| compound | system | functional | remark | result |
|---|---|---|---|---|
| 3C-SiC (F-43m) with Te on 1.56% of the C sites (7.6×10²⁰ cm⁻³) | periodic array of neutral dopants, at the undoped r2SCAN lattice, no spin-orbit coupling | r2SCAN | not checked against measurements; the Fermi level is uncertain | Fermi level above the conduction band edge 0.516 eV |
| F-43m GaAs host with selenium incorporated at 1.56% of the arsenic lattice positions (3.4×10²⁰ cm⁻³) | periodic dopants in charge state q = 0, undoped lattice parameters from r2SCAN, w/o SOC | r2SCAN | not checked against measurements | Fermi level above the conduction band edge (undoped host with as many electrons in rigid bands) 0.624 eV; density of states at the Fermi level (undoped host with as many electrons in rigid bands) 2.4e+21 per eV per cm³ |
| Bi-doped 4H-SiC (P6₃mc, 3.0×10²¹ cm⁻³, 6.25% of Si sites substituted) | dopants: neutral and periodic, site: quasi-cubic, neighbors: 4 C, lattice: undoped r2SCAN, site symmetry: 3m, SOC: off | HSE06 on r2SCAN geometries | not checked against measurements; another form is close in energy, and other methods may prefer it | Fermi level above the conduction band edge (undoped host with as many electrons in jellium) 0.561 eV |
| titanium-doped R3m InGaZnO<sub>4</sub> with a dopant concentration of 3.1×10²¹ cm⁻³ (25% of the gallium sites) | crystalline, Ga and Zn in distinct layers, ordered neutral dopants, lattice constants fixed at pristine r2SCAN values, SOC neglected | LAK on r2SCAN geometries | not checked against measurements; dopant states pin the Fermi level, so the carrier count is an estimate | Fermi level above the conduction band edge (undoped host with as many electrons in rigid bands) 1.533 eV; density of states at the Fermi level (undoped host with as many electrons in rigid bands) 2.4e+21 per eV per cm³ |